Computed values

Ni2LiAg3H4 (Amm2); PET-OMat-S (machine-learned potential); energy of formation: 0.07 eV per atom
GeBiSbTe4 (I-4m2, tetragonal); vdW-DF-C09; volume: 32.6 Å³ per atom